Computed values

Formula & Space group & Case & Theory & Remark & γ_surf [J m-2] \\
\hline
YSc2Al6 & P6/mmm & (10-10) surface, 13.4 Å film & HSE12s & doubtful: it includes the strain energy of another functional's geometry & 1.32 \\
Ti6CuTe2 & P-62m & (10-10) surface, 12.2 Å film & DFT-PBEsol & - & 1.52 \\
Sr4Cu2Al3 & C2/m & (010) facet, slab thickness = 8.0 Å & DFT-PBEsol & - & 0.80 \\
Hf5Ru4Co & P4/mmm & (110) facet, slab thickness = 9.1 Å & DFT-HSE06 & doubtful: it includes the strain energy of another functional's geometry & 2.43 \\
YCo2Ga2 & P4/nmm & (100) facet, slab thickness = 4.0 Å & DFT-PBEsol & - & 1.45 \\
Y2Pd4Sn & R-3m & (10-11) facet, slab thickness = 3.9 Å & WC & doubtful: it includes the strain energy of another functional's geometry & 1.60 \\
Nb2CuC MAX phase & - & (11-20) facet, slab thickness = 6.2 Å & N12 & doubtful: it includes the strain energy of another functional's geometry & 2.47 \\
MgZn2S2Se & Imm2 & (100) facet, slab thickness = 5.8 Å & DFT-r2SCAN & - & 0.55 \\
LaZrTe3 & C2/m & (110) facet, slab thickness = 7.8 Å & HSE12s & doubtful: it includes the strain energy of another functional's geometry & 0.47 \\
K2Cd3SnP4 & Cm & (010) surface, 4.3 Å film & HISS & doubtful: it includes the strain energy of another functional's geometry & 0.50 \\
Au2Sn & I4/mmm & (101) surface, 10.2 Å film & SOGGA & - & 0.91 \\
SrHN & I4mm & (110) facet, slab thickness = 10.6 Å & PET-OMAD-S (machine-learned potential) & - & 0.15 \\
Y2ZnSn & P2_1/m & (010) facet, slab thickness = 6.3 Å & BEEF-vdW & doubtful: it includes the strain energy of another functional's geometry & 1.05 \\
Sc5RuAu4 & P4/mmm & (110) facet, slab thickness = 9.3 Å & DFT-HSE06 & doubtful: it includes the strain energy of another functional's geometry & 1.37 \\
TaNiGa & I4mm & (110) facet, slab thickness = 12.1 Å & DFT-PBEsol & - & 2.07 \\
Y2FeNiGe4 & Amm2 & (010) facet, slab thickness = 4.1 Å & DFT-r2SCAN & doubtful: the cells may differ in a second way, such as a distortion that only some of them made, so their differences needn't come from the stated change & 1.20 \\
ScCoP & Pnma & (010) facet, slab thickness = 9.3 Å & r2SCAN+rVV10 & - & 2.41 \\
CoNiCu2 & P-6m2 & (11-20) facet, slab thickness = 3.7 Å & DFT-PBEsol & - & 2.33 \\
Ag4Al5 & P-1 & (001) facet, slab thickness = 13.5 Å & HSEsol & doubtful: it includes the strain energy of another functional's geometry & 0.86 \\
HfZr2CN2 & I4/mmm & (110) facet, slab thickness = 4.6 Å & DFT-PBEsol & - & 1.84 \\
ordered Mg0.5Cd0.5Te & R3m & (11-20) facet, slab thickness = 11.4 Å & r2SCAN+rVV10+SOC & doubtful: it includes the strain energy of another functional's geometry & 0.42 \\
TiTa2NbC4 & I-4m2 & (100) facet, slab thickness = 11.0 Å & mBEEF & doubtful: it includes the strain energy of another functional's geometry & 1.53 \\
Hf3Ru2Pd & P4/mmm & (110) facet, slab thickness = 9.0 Å & DFT-r2SCAN & - & 2.01 \\
Ta3MoSi2 & Fmm2 & (110) facet, slab thickness = 4.3 Å & HSE12s+SOC & doubtful: it includes the strain energy of another functional's geometry & 2.48 \\
Ti3MoC3 & Cmcm & (001) surface, 8.6 Å film & r2SCAN+SOC & doubtful: it includes the strain energy of another functional's geometry & 1.81 \\
Ca2Pd6As3 & P-62m & (10-10) facet, slab thickness = 12.6 Å & DFT-PBEsol & - & 0.94 \\
CaLaNiCu & Amm2 & (110) facet, slab thickness = 8.5 Å & DFT-HSE06 & doubtful: it includes the strain energy of another functional's geometry & 0.77 \\
La3Pd2Au3 & Cmcm & (110) facet, slab thickness = 7.7 Å & WC & doubtful: it includes the strain energy of another functional's geometry & 1.39 \\
Ag2Zn3Ga2 & C2/m & (001) facet, slab thickness = 6.5 Å & AM05 & doubtful: it includes the strain energy of another functional's geometry & 0.87 \\
ordered Cs0.5Li0.5CuBr2 & I222 & (100) facet, slab thickness = 9.8 Å & HISS+SOC & doubtful: it includes the strain energy of another functional's geometry & 0.18 \\
KGeTe3 & P-1 & (001) surface, 13.0 Å film & r2SCAN+rVV10 & - & 0.33 \\
Ti6Ni2N & C2/m & (100) facet, slab thickness = 5.0 Å & DFT-PBEsol & - & 2.54 \\